AlN(10-10), with one F on each top Al and one H on each top N, after adsorbing 2.2 HF per nm², removal of one surface atom as NH3(g), 0.93 nm² cell | rev-vdW-DF2//r²SCAN+rVV10 (remark: not checked against measurements; a rebuilt layer, which a real surface needn't reach; an upper bound) | energy cost of removal at the easiest site found, with any ligands abstracted from the surface: 1.02 eV
antipolar orthorhombic (Pbca) ZrO2 co-doped with 3.12 cat.% Sc and 3.12 cat.% Ta, stress-free, one quasi-random Zr30ScTaO64 cell | r²SCAN+rVV10 (remark: not checked against measurements) | smallest pseudocubic lattice constant: 5.025 Å | median of the three pseudocubic lattice parameters: 5.077 Å | longest pseudocubic lattice parameter: 5.252 Å
180° DW on (10-10) in wurtzite-type Al0.741Zn0.130Hf0.130N, the zigzag inversion boundary IDB*, one random arrangement of 216 sites | HSE06 on r²SCAN+rVV10 geometries (remark: not checked against measurements) | DW energy: 176 mJ/m² | mean ΔEDW,mig (flat wall, single step): 364 mJ/m²
single Co adatom on the Cu(100) surface whose outermost layer is one-quarter In | transition-state theory on RPBE with r²SCAN+rVV10's prefactor (remark: not checked against measurements; the adatom is metastable, as it's lower once it enters or rearranges the surface; the added element's arrangement is assumed; the prefactor is assumed, and may be tenfold off) | site-exchange rate per path with a top-layer atom, 25 °C: 1.3e+09 s⁻¹ | site-exchange rate per path with a top-layer atom, 100 °C: 6.7e+09 s⁻¹ | site-exchange rate per path with a top-layer atom, 250 °C: 4.4e+10 s⁻¹ | site-exchange rate per path with a top-layer atom, 400 °C: 1.3e+11 s⁻¹
titanium (P6_3/mmc), Al randomly substituted for Ti, 3.1 per 100 lattice sites, atoms at rest, averaged over directions | PBEsol + Kubo-Greenwood (remark: not checked against measurements; the extrapolation to zero broadening is over 20% unsure) | electrical resistivity in the T → 0 limit: 54.7 μΩ-cm | specific residual resistivity of the defects ρ0/c: 18 μΩ cm per % of sites
amorphous InGaZnO4 with a low mass density of 5.24 g cm⁻³, O atom (neighbours Ga at 1.88 Å (which has 4 O), Ga at 1.92 Å (5 O), In at 2.11 Å (4 O); 3.41 Å from the defect) at an O vacancy (charge 0; the missing O was bonded to 2 In and 2 Zn; nearest metals In at 1.8 Å, In at 2.2 Å, Zn at 2.5 Å and Zn at 2.6 Å), 1 eV broadening, energy scale calibrated to ZnO's measured peak | r²SCAN with half a core hole (remark: not checked against measurements; a learned potential made the glass) | O K-edge XANES peak height (absolute cross section, peak 1 of 4): 0.38 Mb | oxygen K-edge photoabsorption cross section at peak 2 of 4: 0.90 Mb | σ_peak (O K-edge XAS, peak 3 of 4): 1.26 Mb | O K-edge absorption cross section at the 4th of 4 peaks: 0.56 Mb
the gas-phase dissociative electron attachment e⁻ + GeH3F → GeH3 + F⁻ | B2GP-PLYP-D3(BJ)//ωB97X-D3(BJ) (remark: not checked against measurements) | thermodynamic energy threshold E_thr at 0 K: 2.00 eV
bixbyite In2O3 (Ia-3), F on O's site, charge +1, no free-carrier scattering, 1e20 defects/cm³ | r²SCAN + T-matrix and Boltzmann transport (remark: this method missed its lab check on dopants that give free carriers; the change in the bonds probably reaches beyond the atoms calculated) | phonon thermal conductivity at room temperature with the defect's mass mismatch but unchanged force constants: 13.4 W/mK
*NH3 → *NH2 + *H over Ir(211) | harmonic transition-state theory on r²SCAN+rVV10//rev-vdW-DF2 (remark: the same calculation in rev-vdW-DF2 missed its lab check on barriers) | 200 °C forward rate constant, log10(k/s⁻¹): 4.5 | 300 °C forward rate constant, log10(k/s⁻¹): 5.9 | 400 °C forward rate constant, log10(k/s⁻¹): 6.9 | log10 of the site-normalized backward rate constant in s⁻¹ at unit coverages, 300 °C: -0.7 | log10 of the reactive sticking probability at 300 °C: 0.0
surface-bound SiCl3CH3 on silicon-terminated C54-TiSi2(111) | r²SCAN+rVV10//rev-vdW-DF2 (remark: the same calculation in rev-vdW-DF2 missed its lab check on binding energies) | Gibbs free energy change on adsorption (harmonic) at 200 °C and 10 Pa: 0.81 eV | Gibbs free energy change on adsorption (harmonic) at 300 °C and 10 Pa: 1.05 eV | Gibbs free energy change on adsorption (harmonic) at 400 °C and 10 Pa: 1.29 eV
O2 on the clean rutile TiO2(110) surface, coverage 0.87 per nm², intact | r²SCAN+rVV10 | E_def,surf: 0.01 eV | adsorbate distortion energy: 0.00 eV | interaction energy of the deformed adsorbate and surface: -0.29 eV | E_ads,nl (nonlocal dispersion part of the adsorption energy): -0.13 eV | adsorption ΔZPE: 0.02 eV | maximum harmonic frequency of the adsorbate: 1615 cm-1
slab model of the tetragonal HfO2 (110) surface (P42/nmc, free-standing, 8 cation layers), indexed on a 3.6 × 3.6 × 5.2 Å cell, bare | one-shot HSE06 on r²SCAN+rVV10 orbitals and geometries (remark: not checked against measurements; it may have no barrier to the lower form; only metastable; the k-mesh can miss a band edge) | electron affinity from the bulk CBM, averaged over both surfaces: 2.58 eV